DFT results

formula  space group  case  method  remark  result
Σ9 (552)/(-1-12)[1-10] asymmetric tilt grain boundary in CsCl-type RhAl  -  -  r²SCAN  not checked against measurements  grain boundary energy 1.681 J/m²; excess volume per area 0.46 Å
oxidation of the Si–H bond in the SiGe cluster model Si(GeH3)(SiH3)(OH)–H by HO2⁻ in water  -  stepwise oxidative pathway, 1 M etchant, 3 added explicit waters  ωB97M-V/C-PCM//B3LYP-D4  this method missed its lab check  Gibbs energy of the reactant complex relative to the separated reactants (25 °C) -18.1 kJ/mol; Gibbs energy of the first transition state relative to the separated reactants (Si-O forms, 25 °C) 9.7 kJ/mol; Gibbs energy of the intermediate relative to the separated reactants (adduct, 25 °C) -16.3 kJ/mol; Gibbs energy of the second transition state relative to the separated reactants (H-O forms, Si-H breaks, O-O breaks and H transfer, 25 °C) 42.2 kJ/mol; Gibbs energy of the product complex relative to the separated reactants (25 °C) -451.1 kJ/mol
cobalt disilicide (CoSi2)  Fm-3m  CaF2-type, uniaxial tensile stress along [111] superimposed on a fixed hydrostatic pressure of 4 GPa, other stresses relaxed, stress and strain measured from the pressurized state  r²SCAN  -  strain enthalpy (at 1% tensile strain) 1.0 meV/atom; strain enthalpy (at 2.5% tensile strain) 6.0 meV/atom; strain enthalpy (at 5% tensile strain) 22.5 meV/atom; strain enthalpy (at 7.5% tensile strain) 46.1 meV/atom; strain enthalpy (at 8.8% tensile strain) 59.2 meV/atom
WF6 on an initially clean (10-10) surface of AlN  -  molecular adsorption, coverage 1.08 nm⁻²  r²SCAN+rVV10  partly dissociated, with a bond stretched by over 18%; at best metastable, as a reacted form is lower in r2SCAN+rVV10  deformation energy of the surface 2.45 eV; deformation energy of the adsorbate 5.68 eV; interaction energy of the deformed adsorbate and surface -12.17 eV; nonlocal dispersion term of the adsorption energy -0.44 eV
V_O filled by one H in amorphous In-Zn-O, In:Zn = 1:3  -  site mean  DD-PBE0  a learned potential made the glass; not checked against measurements; leaves out levels buried in the valence band, so may be too shallow; some of its traps are shallow in r2SCAN, and may ionise in a larger cell  filled Kohn-Sham defect level relative to the conduction band minimum (charge -1) -1.22 eV
aqueous [Co(C3H3NS)(H2O)5]²⁺  -  octahedral, quartet, ligand bound by 1 ring N; ligand, in any protonation state: thiazole  B3LYP-D4/C-PCM with no outer waters  -  bond length from Co to the ligand's ring N 2.100 Å; shortest bond length from Co to water 2.122 Å; longest bond length from Co to water 2.145 Å
3C-SiC (space group F-43m) with 0.926% of the C atoms replaced by Bi (4.5×10²⁰ cm⁻³)  -  host at its undoped r2SCAN lattice constants, with an ordered array of neutral impurities  r²SCAN  not checked against measurements  mean linear lattice strain if the cell were freed 0.358 %; linear lattice strain per dopant density 8.00 Å³; calculated change in the band gap from the dopants' lattice strain alone 0.007 eV
an O vacancy with 2 N in place of 2 O beside it near the interface of amorphous Al2O3 on amorphous InGaZnO4  -  0.2 Å into the amorphous InGaZnO4 from interface 1  HSE  one site in one model; the defect moves or rebonds away from this site; this method missed its lab check  isotropic N-14 hyperfine coupling of the atom with the most spin (charge state +3) 19.2 MHz
breaking of a residual Si–Cl bond in SiO2 (modeled as a Si(OSiH3)3-Cl cluster) by OH⁻ in water  -  3 extra explicit H2O, [etchant] = 1 M, direct route, no adduct  r²SCAN-D4/SMD//B3LYP-D4  this method missed its lab check  Gibbs energy barrier at 25 °C (largest rise from the reactants or any minimum reached first) 45.1 kJ/mol; log10 of the Eyring rate per bond in s⁻¹ (25 °C, 1 mol/L of etchant) 4.9
fully H-covered Si(111) surface (one terminal H per first-layer Si)  -  band of the antisymmetric C-H stretch of CH3 bonded to Si (6 modes per cell) at the reacting site after the step Si-H* + SiMe3(NMe2) → Si-SiMe3* + HNMe2, slab model with a cell area of 1.2 nm²  GGA-PBEsol  the product may have lower forms  harmonic wavenumber (intensity-weighted mean) 3030 cm-1
hydrogen-covered silicon (001)-2×1 surface with a single subsurface carbon atom immediately under the reacting site  -  reaction PH3(g) + H* → PH2* + H2(g) (exchange with a surface group; the two bonds swap partners) at a surface Si atom, 2.36 nm² simulation cell  transition-state theory on ωB97M-V//r²SCAN+rVV10  not checked against measurements  log10 of the rate of crossing the barrier in s⁻¹ (from the gas at 1 Torr, per free site, 400 °C) -13.4; log10 of the rate of crossing the barrier in s⁻¹ (from the gas at 1 Torr, per free site, 600 °C) -9.6; log10 of the rate of crossing the barrier in s⁻¹ (from the gas at 1 Torr, per free site, 800 °C) -7.2; log10 of the rate of crossing the barrier in s⁻¹ (from the gas at 1 Torr, per free site, 1000 °C) -5.5; log10 of the rate constant of crossing the barrier in s⁻¹ (from the adsorbed state, 400 °C) -5.9
bare amorphous InGaZnO4  -  surface Zn atom (bonded to H and 3 O; 1.1 Å below the adsorbate-free surface's top heavy atom) beside intact adsorbed SiH2I2, coverage 0.86 per nm²  r²SCAN ΔSCF on r²SCAN+rVV10 geometries  its lab check passed, but had no case like this; one small patch, and a learned potential made the glass; its calibration, in a metal, may not carry over; at best metastable, as a reacted form is lower  core-level Zn 2p3/2 binding energy (from the vacuum level of the adsorbate-free surface, calibrated to one measured line) 1028.43 eV
Pt2Al3  P-3m1  randomly placed Pt vacancies, 6.0 per 100 lattice sites, or 15% of the Pt sites  GGA-PBEsol  -  shortest distance from Pt to the nearest Pt 2.88 Å; shortest distance from Pt to the nearest Al 2.44 Å; shortest distance from Al to the nearest Al 2.66 Å
bare TiN(100) surface  -  reaction C2H3O2* → CH3* + CO2 at a full inhibitor layer of acetic acid (bound by AcOH → C2H3O2* + ½ H2; 5.6 per nm²), 1.78 nm² periodic slab model  optB88-vdW//r²SCAN+rVV10  r2SCAN+rVV10 missed its lab check on layers' densities and losses  reaction energy (to the adsorbed products) 2.15 eV; reaction energy (to the separated products) 2.74 eV; desorption energy of the gaseous product 0.59 eV
amorphous HfO2 with 6.7×10¹⁴ OH/cm²  -  reaction C4H7O2* + H* → nPrCOOH at a full inhibitor layer of butanoic acid (bound by nPrCOOH + OH* → C4H7O2* + H2O; 5.0 per nm²), 1.19 nm² periodic slab model  transition-state theory on r²SCAN+rVV10  this method missed its lab check on layers' densities and losses; one patch of a glass that a learned potential made  log10 of the rate constant of desorption of the gaseous product in s⁻¹ (250 °C) 7.9
InGaZnO4:Be (R3m) at a doping concentration of 7.7×10²⁰ cm⁻³ (6.25% of Zn replaced)  -  periodically doped crystal, Ga and Zn segregated by layer, neutral dopants, cell held at the pristine r2SCAN size and shape, no spin-orbit interaction  LAK on r²SCAN geometries  not checked against measurements  dopant scattering potential for electrons (rms matrix element times cell volume, between states 0.60 Å⁻¹ apart and 1.09 eV from the band edge) 20 eV Å³